{"compound": "AuSnF", "space_group": "C2", "method": "r²SCAN", "V_zz at the Au nucleus [×10²¹ V/m²]": 26.2, "asymmetry parameter of the electric field gradient at Au": 0.02, "magnitude of e²qQ/h at the Au site [MHz]": 346, "Au NQR frequency ν_NQR (highest line) [MHz]": 173}
{"compound": "Cs2HgF6", "space_group": "P63mc", "method": "r²SCAN", "V_zz at the Hg nucleus [×10²¹ V/m²]": 2.01, "asymmetry parameter of the electric field gradient at Hg": 0.01, "magnitude of e²qQ/h at the Hg site [MHz]": 18.8, "Hg NQR frequency ν_NQR (highest line) [MHz]": 9.41}
{"compound": "trigonal BiAlIrO6", "space_group": "#163", "method": "r²SCAN", "V_zz at the Ir nucleus [×10²¹ V/m²]": 6.42, "asymmetry parameter of the electric field gradient at Ir": 0.23, "magnitude of e²qQ/h at the Ir site [MHz]": 127, "Ir NQR frequency ν_NQR (highest line) [MHz]": 63.9}
{"compound": "orthorhombic Zr2TiIr2In3", "space_group": "#38", "method": "r²SCAN", "V_zz at the Ir nucleus [×10²¹ V/m²]": 21.8, "asymmetry parameter of the electric field gradient at Ir": 0.23, "magnitude of e²qQ/h at the Ir site [MHz]": 430, "Ir NQR frequency ν_NQR (highest line) [MHz]": 217}
{"compound": "YNiIrSi2", "space_group": "I-4m2", "method": "r²SCAN", "V_zz at the Ir nucleus [×10²¹ V/m²]": -11.0, "asymmetry parameter of the electric field gradient at Ir": 0.00, "magnitude of e²qQ/h at the Ir site [MHz]": 217, "Ir NQR frequency ν_NQR (highest line) [MHz]": 109, "asymmetry parameter of the electric field gradient at Si": 0.31}
{"compound": "orthorhombic La2ScHfPt2", "space_group": "#72", "method": "r²SCAN", "V_zz at the Pt nucleus [×10²¹ V/m²]": 13.4, "asymmetry parameter of the electric field gradient at Pt": 0.11}
{"compound": "BaLaAuTe2Se", "space_group": "Cmcm", "method": "r2SCAN+rVV10", "V_zz at the Au nucleus [×10²¹ V/m²]": -8.68, "asymmetry parameter of the electric field gradient at Au": 0.41, "magnitude of e²qQ/h at the Au site [MHz]": 115, "Au NQR frequency ν_NQR (highest line) [MHz]": 59.0}
{"compound": "RbAu2F7", "space_group": "C2/c", "method": "r²SCAN", "V_zz at the Au nucleus [×10²¹ V/m²]": -24.3, "asymmetry parameter of the electric field gradient at Au": 0.70}
{"compound": "monoclinic La4PdPt2", "space_group": "#12", "method": "r²SCAN", "V_zz at the Pt nucleus [×10²¹ V/m²]": -26.5, "asymmetry parameter of the electric field gradient at Pt": 0.36}
{"compound": "Pd2AuZn6", "space_group": "P-62m", "method": "r²SCAN", "V_zz at the Au nucleus [×10²¹ V/m²]": -3.03, "asymmetry parameter of the electric field gradient at Au": 0.00}
{"compound": "tetragonal ScAuGa5", "space_group": "#123", "method": "r²SCAN", "V_zz at the Au nucleus [×10²¹ V/m²]": 3.23, "asymmetry parameter of the electric field gradient at Au": 0.00, "magnitude of e²qQ/h at the Au site [MHz]": 42.7, "Au NQR frequency ν_NQR (highest line) [MHz]": 21.3}
{"compound": "orthorhombic Ca3Au2Zn3", "space_group": "#63", "method": "r²SCAN", "V_zz at the Au nucleus [×10²¹ V/m²]": 11.7, "asymmetry parameter of the electric field gradient at Au": 0.72, "magnitude of e²qQ/h at the Au site [MHz]": 155, "Au NQR frequency ν_NQR (highest line) [MHz]": 83.8}
{"compound": "orthorhombic ZrTiNb", "space_group": "#24", "method": "r²SCAN", "V_zz at the Zr nucleus [×10²¹ V/m²]": 6.50, "asymmetry parameter of the electric field gradient at Zr": 0.17, "magnitude of e²qQ/h at the Zr site [MHz]": 27.6, "Zr NQR frequency ν_NQR (highest line) [MHz]": 8.24, "V_zz at the Ti nucleus [×10²¹ V/m²]": 2.58, "asymmetry parameter of the electric field gradient at Ti": 0.83}
{"compound": "rhombohedral Ca2IrZn3", "space_group": "#166", "method": "r²SCAN", "V_zz at the Ir nucleus [×10²¹ V/m²]": -2.41, "asymmetry parameter of the electric field gradient at Ir": 0.00}
{"compound": "Au2GeBr6", "space_group": "C2/c", "method": "r2SCAN+rVV10", "V_zz at the Au nucleus [×10²¹ V/m²]": -26.5, "asymmetry parameter of the electric field gradient at Au": 0.12, "magnitude of e²qQ/h at the Au site [MHz]": 351, "Au NQR frequency ν_NQR (highest line) [MHz]": 176}
{"compound": "monoclinic La2PtCu", "space_group": "#11", "method": "r²SCAN", "V_zz at the Pt nucleus [×10²¹ V/m²]": 19.0, "asymmetry parameter of the electric field gradient at Pt": 0.26}